Computed values

Task: estimate the PBEsol on HSE06 geometries result for Ge on Al's site next to Ge on Al's site in alpha-Al2O3 in R-3c (charge -1, spin 1/2, about C1 symmetry, nucleus: Ge with 6 O at 2.05 to 2.31 Å, part of the defect, 3.43 Å from the atom with the most spin) (remark: this charge is never the stable one; the isotropic part lacks core polarization).
Answer: isotropic ⁷³Ge hyperfine coupling a -12.4 MHz and axial ⁷³Ge hyperfine coupling b (A∥ = a + 2b) -0.08 MHz

Task: estimate the r²SCAN on HSE06 geometries result for interstitial H in diamond-cubic Ge in Fd-3m (at the measured lattice, charge 0, spin 1/2, about D3d symmetry, nucleus: Ge with 4 Ge at 2.45 Å, 9.24 Å from the atom with the most spin, mean of 6 alike) (remark: this charge is never the stable one; probably depends on the cell's size; the isotropic part lacks core polarization).
Answer: isotropic ⁷³Ge hyperfine coupling a -4.64 MHz and axial ⁷³Ge hyperfine coupling b (A∥ = a + 2b) -0.03 MHz

Q: What does PBEsol on HSE06 geometries give for substitutional phosphorus on the germanium site complexed with substitutional phosphorus on the silicon site in zinc-blende SiGe (an ordered alloy, charge +1, spin 1/2, about C3v symmetry, nucleus: Ge with 4 Si at 2.40 Å, 6.19 Å from the atom with the most spin, mean of 3 alike) (remark: rough, as it's sensitive to the k-mesh; the isotropic part lacks core polarization)?
A: The isotropic ⁷³Ge hyperfine coupling a is -9.53 MHz and the axial ⁷³Ge hyperfine coupling b (A∥ = a + 2b) is -0.60 MHz.

Q: What does DD-PBE0 on HSE06 geometries give for substitutional hafnium on the germanium site complexed with an oxygen-site vacancy in quartz-type germanium(IV) oxide (charge +1, spin 1/2, about C1 symmetry, nucleus: Ge with 4 O at 1.73 to 1.75 Å, 3.19 Å from the atom with the most spin) (remark: this charge is never the stable one; the isotropic part lacks core polarization)?
A: The isotropic ⁷³Ge hyperfine coupling a is -22.8 MHz and the axial ⁷³Ge hyperfine coupling b (A∥ = a + 2b) is -1.13 MHz.

Q: What does PBEsol on HSE06 geometries give for substitutional germanium on the yttrium site complexed with an oxygen-site vacancy in cubic yttrium sesquioxide (charge 0, spin 1/2, on the Y site with 6 O at a mean 2.28 Å, about C1 symmetry, nucleus: Ge with 2 O at 1.92 Å, part of the defect and with the most spin) (remark: this charge is never the stable one; the isotropic part lacks core polarization)?
A: The isotropic ⁷³Ge hyperfine coupling a is -197 MHz and the axial ⁷³Ge hyperfine coupling b (A∥ = a + 2b) is -15.0 MHz.

Q: What does DD-PBE0 on HSE06 geometries give for C on N's site next to Ge on Al's site in wurtzite AlN in P63mc (charge +1, spin 1/2, about Cs symmetry, nucleus: Ge with 3 N at 1.88 to 1.89 Å and 1 C at 1.89 Å, part of the defect, 1.89 Å from the atom with the most spin) (remark: the isotropic part lacks core polarization)?
A: The isotropic ⁷³Ge hyperfine coupling a is 16.2 MHz and the axial ⁷³Ge hyperfine coupling b (A∥ = a + 2b) is 0.35 MHz.